Calculated properties

rev-vdW-DF2 run on N2H4 adsorbed on Mo(110) with an I precoverage of 6.2 nm⁻², A = 1.12 nm² finished: shortest N–Mo bond length between adsorbate and surface = 2.24 Å, length of the N–H bond in the adsorbed state = 1.03 Å, N-N bond length of the adsorbed species = 1.46 Å